When the β-Ta2N (11-20) surface (7.9 Å thick) is calculated with DFT-PBEsol, the work function Φ is 3.92 eV.

When the HfNiSi2 (100) surface (space group P4/nmm) (11.0 Å thick) is calculated with r²SCAN+rVV10, the work function Φ is 4.48 eV.

We ran DFT-r2SCAN on a (001) film of ZrNb2Mo2 (about 9 Å thick (on the ordered crystal's own axes)) and found that its work function Φ is 4.49 eV.

When a (11-20) film of Pt2ZnGe2 (about 9 Å thick (on the ordered crystal's own axes), with Ag for the outermost Pt) is calculated with DFT-PBEsol, the work function Φ is 4.38 eV.

We ran DFT-HSE06 on the NbFeNiGa (100) surface (space group I-4m2) (3.8 Å thick) and found that its work function Φ is 3.99 eV.

When the SnGe3 (100) surface (space group P2/m) (20.5 Å film with H-terminated surfaces) is calculated with DFT-r2SCAN (remark: doubtful: a label or description may not fit the structure that was computed), the work function Φ is 4.36 eV.

When the (100) surface of MgCe2Cu2 (space group P4/mbm) (7.7 Å film) is calculated with DFT-PBEsol, the work function Φ is 2.94 eV.

When the WCrB2 (110) surface (space group I41md) (6.4 Å thick) is calculated with DFT-r2SCAN, the work function Φ is 4.85 eV.

When the ScCu4P2 (11-20) surface (space group R-3m) (9.8 Å thick) is calculated with HSEsol, the work function Φ is 4.41 eV.

When the HfTa4Nb5 (101) surface (space group P4/mmm) (6.4 Å thick) is calculated with r²SCAN+D3(BJ)-ATM+SOC, the work function Φ is 3.83 eV.

When a (001) film of Hf2IrPd (about 9 Å thick (on the ordered crystal's own axes)) is calculated with DFT-HSE06, the work function Φ is 4.12 eV.

We ran DFT-PBEsol on a slab model of the (010) surface of La2SnSe (with a thickness of about 12 Å, orientation given in the ordered crystal's own axes) and found that its work function Φ is 2.94 eV.